First-principles data

Bi(BF4)3 (P63/m, no. 176) by r²SCAN → highest phonon frequency 1337 cm-1, mean phonon frequency 433 cm-1, Debye temperature of the mean phonon frequency 831 K, widest phonon gap 208 cm-1, zero point energy 80.5 meV/atom, isochoric specific heat at 298 K 0.593 J/(g K)